Within r2SCAN, yttrium iron gold carbide (Y₂FeAuC) (#123) is found to have a resistivity times mean free path along worst axis of 24.8 ×10⁻¹⁶ Ω m².
nickel tin antimonide (Ni₅SnSb) (#123) was studied in r2SCAN, where its states at Fermi level with spin-orbit coupling equals 0.50 per eV per atom.
manganese vanadium oxide (MnV₅O₁₂) (#5) was studied in r2SCAN+U, where its field gradient Vzz (Mn) equals 2.69 ×10²¹ V/m², its field gradient's asymmetry (Mn) equals 0.95, its quadrupole coupling size (Mn) equals 21.4 MHz and its highest NQR line (Mn) equals 5.71 MHz.
Within r2SCAN, rubidium thallium indium oxide (Rb₂TlInO₄) (#10) is found to have a theoretical least direct gap with spin-orbit coupling of 1.85 eV.
Within r2SCAN+rVV10, potassium sodium uranium telluride (K₂NaUTe₄) (#10) is found to have an electron effective mass of 3.40 electron masses.
Within HSE06, barium plutonium oxide (Ba₂Pu₃O₈) (#12) is found to have a theoretical band gap of 2.62 eV.
K(HF)(H2PO4) (P21/c) was studied in r2SCAN, where its field gradient Vzz (F) equals 15.9 ×10²¹ V/m² and its field gradient's asymmetry (F) equals 0.04.
barium bismuth copper oxide (Ba₄Bi₃CuO₁₂) (#139) was studied in r2SCAN+U, where its magnetic moment equals 0.02 μB per atom.
calcium silicide (Ca₅Si₃) (#140) was studied in r2SCAN (remark: metallic, and in good metals electrons carry most of the heat), where its bulk over shear modulus equals 1.37, its longitudinal sound speed equals 6.23 km/s, its transverse sound speed equals 3.79 km/s, its mean sound speed equals 4.19 km/s, its Debye temperature equals 416 K and its minimum lattice thermal conductivity equals 0.85 W/(m K).
CsPaOS2 (P21/m) was studied in r2SCAN+rVV10, where its theoretical least direct gap with spin-orbit coupling equals 2.43 eV.
Within r2SCAN, Ra(OH)Cl (#62) is found to have an electron mass (along b) of 0.34 m_e, an electron mass (along a) of 0.34 m_e and an electron mass (along c) of 0.35 m_e.
lead technetium oxide (PbTc₂O₆) (#166) was studied in r2SCAN, where its nearest neighbours (Tc–O) equals 1.88 Å and its nearest neighbours (Pb–O) equals 2.31 Å.